First-principles data

PBE+D3(BJ) predicts that W3MoSe8 (Pmm2) has a maximum distance from Mo to its first-shell neighbors of 2.534 Å.

DFT-PBEsol gives NbMoO5 (Amm2, no. 38) a maximum distance from Mo to its first-shell neighbors of 2.069 Å.

DFT-r2SCAN gives AuCd-type MoIr (+2% uniaxial strain along [010]) a maximum distance from Mo to its first-shell neighbors of 2.817 Å and a mean ε_trans of -0.436 %.

PBE+D3(BJ) gives Mo3ReS5Se3 (Cm, no. 8) (+2.4% biaxial strain in the (100) plane) a maximum distance from Mo to its first-shell neighbors of 2.575 Å and a (100) out-of-plane strain of -1.158 %.

DFT-PBEsol gives CrBiMoSb3 (Pm, no. 6) (-2.4% uniaxial strain along [100]) a maximum distance from Mo to its first-shell neighbors of 2.812 Å and a mean ε_trans of 0.891 %.

DFT-PBE gives TaWMo (Fmm2) (+3% uniaxial strain along [100]) a maximum distance from Mo to its first-shell neighbors of 2.812 Å and a mean ε_trans of -0.843 %.

DFT-PBE predicts that WMo (Cmmm, no. 65) (-1% biaxial strain in the (001) plane) has a maximum distance from Mo to its first-shell neighbors of 2.754 Å and a (001) out-of-plane strain of 0.919 %.

DFT-PBE predicts that ZrTi2Mo2N5 (C2/m, no. 12) (-3% biaxial strain in the (001) plane) has a maximum distance from Mo to its first-shell neighbors of 2.338 Å and a (001) out-of-plane strain of 2.277 %.